DFT results

CaF2 in Fm-3m, No. 225, fluorite-type structure, in tension along [110], other stresses relaxed | r2SCAN meta-GGA | volume change at 1% tensile strain: 0.4 % | volume change at 2.5% tensile strain: 1.0 % | volume change at 5% tensile strain: 2.1 % | volume change at 7.5% tensile strain: 3.4 % | volume change at 10% tensile strain: 4.7 %
Zn/Ti co-substituted wurtzite GaN with cation-site fractions of 8.33% Zn and 8.33% Ti, (0001) film at -2% biaxial strain, one quasi-random Ga40Zn4Ti4N48 cell | r2SCAN+rVV10 | average Born effective charge of Ga perpendicular to the c axis: 2.66 e | mean Z*_zz of Ga (z ∥ c): 2.82 e | average Born effective charge of Zn perpendicular to the c axis: 1.83 e | mean Z*_zz of Zn (z ∥ c): 2.13 e | average Born effective charge of Ti perpendicular to the c axis: 3.50 e | mean Z*_zz of Ti (z ∥ c): 3.96 e